Simulation summary

- LaMnBiO (space group P4/nmm), at 4 GPa: r2SCAN magnetic moment 0.00 μB/atom
- Re2S3Se (space group Pm): PBE+D3(BJ) N(E) within ~0.2 eV of E<sub>F</sub> 0.278 states/eV per atom
- InGa3As2Sb2 (space group P3m1), +0.8% biaxial strain in the (0001) plane: PW91 atomic volume 28.8 Å³/atom
- ZrVTe8 (space group P422): PBEsol atomic volume 28.5 Å³/atom